DFT results

We ran SOGGA11 on NiCuAl$_{2}$ (P$\bar{6}$m2, No. 187) and found that its lowest optical phonon at the zone centre (negative if imaginary) is 115.7 cm⁻¹.
We ran AM05 on full-Heusler ZrNi$_{2}$In and found that its lowest optical phonon at the zone centre (negative if imaginary) is 109.3 cm⁻¹.